At the ωB97X-D3(BJ) level, gaseous Te(NEt2)(OH)⁻ (doublet, anion of: (diethylamido)(hydroxo)tellurium) shows a Hirshfeld charge of the tellurium atom of -0.10 e, a sum of Hirshfeld atomic charges over the diethylamido ligand of -0.49 e, a Hirshfeld partial charge of the OH fragment of -0.41 e, a spin population (Hirshfeld) of the tellurium atom of 0.61, an integrated Hirshfeld spin density on the diethylamido ligand of 0.23 and a Hirshfeld fragment spin population ρ_spin of the hydroxo ligand of 0.15.
At the ωB97X-D3(BJ) level, gaseous TeMe(OSiMe3)⁺ (doublet, cation of: methyl(trimethylsiloxo)tellurium) shows a Hirshfeld charge of the tellurium atom of 0.74 e, a q_Hirshfeld(CH₃) of 0.15 e, a sum of Hirshfeld atomic charges over the OSi(CH3)3 ligand of 0.12 e, a spin population (Hirshfeld) of the tellurium atom of 0.76, a Hirshfeld spin population ρ_s(CH₃) of 0.04 and a Hirshfeld spin on OTMS of 0.19.